Calculated properties

1. Ca2CuIn8 [P4/mmm]: r2SCAN plasma frequency 5.95 eV, rms Fermi velocity 9.00 ×10⁵ m/s, resistivity times mean free path 13.3 ×10⁻¹⁶ Ω m², lowest plasma frequency 5.08 eV, highest plasma frequency 6.34 eV, resistivity times mean free path along best axis 12.1 ×10⁻¹⁶ Ω m²
2. orthorhombic Al₅Ga [#65]: r2SCAN width of hyperbolic range 0.00 eV, mean interband ε2 from 800 to 2500 nm 60
3. orthorhombic PdY₂Ge₃ [#25]: r2SCAN colour CIELAB (L*) 77, colour CIELAB (a*) 0.00, colour CIELAB (b*) 2, colour CIELAB (C*) 2
4. La3NS3 [Pnma]: HSE06 calculated least direct gap 2.17 eV, calculated band gap with spin-orbit coupling 2.14 eV